Simulation summary

| Formula | Symmetry | System | Method | Remark | Result |
|---|---|---|---|---|---|
| the Al vacancy on Al/Ta-terminated D022 Al3Ta(112) | - | ideal cut | GGA-PBEsol | not checked against measurements; its lowest form is Ta vacancy plus Ta on Al's site | effective formation energy (against the bulk, stoichiometric crystal at 300 °C) 1.17 eV |
| Al adatom on Al/Cu-terminated θ-CuAl2(101) | - | most stable rearrangement of the surface atoms found with 1×1 periodicity | GGA-PBEsol | not checked against measurements; this form of the face wouldn't be stable in equilibrium | effective formation energy (against the bulk, stoichiometric crystal at 300 °C) 0.59 eV |
| Si atom adsorbed on the Si termination of CsCl-type OsSi(111) | - | most stable bulk-truncated termination | GGA-PBEsol | not checked against measurements; this ideal face wouldn't be stable in equilibrium | effective formation energy (against the bulk, stoichiometric crystal at 300 °C) 0.16 eV |
| pentatungsten trisilicide (W5Si3) | No. 140 | substitutional W on the Si sublattice paired with a single Si vacancy | GGA-PBEsol | the same calculation in r2SCAN missed its lab check on diffusion in compounds | effective formation energy (stoichiometric crystal at 300 °C) 1.47 eV |
| adatom of silicon on the Si–Zr-terminated (001) facet of ZrSi in the CrB structure | - | bulk-truncated surface | GGA-PBEsol | not checked against measurements; this ideal face wouldn't be stable in equilibrium | effective formation energy (against the bulk, stoichiometric crystal at 300 °C) -0.67 eV |
| the Al adatom on Al-terminated D022 Al3Nb(001) | - | ideal cut, lowest-energy termination | GGA-PBEsol | not checked against measurements; this ideal face wouldn't be stable in equilibrium | effective formation energy (against the bulk, stoichiometric crystal at 300 °C) 0.12 eV |
| Si atom adsorbed on Si-terminated C54-TiSi2(111) | - | top atoms shifted to the lowest form found in the cut's own cell, with a the shortest axis and c the longest | r²SCAN | not checked against measurements | effective formation energy (against the bulk, stoichiometric crystal at 300 °C) 0.76 eV |
| CoSi2 | Fm-3m | interstitial Si | GGA-PBEsol | not checked against measurements; its lowest form is Si on Co's site plus Co interstitial | effective formation energy (stoichiometric crystal at 300 °C) 1.28 eV; binding energy (positive if they attract) (Si on Co's site and Co interstitial) -0.18 eV |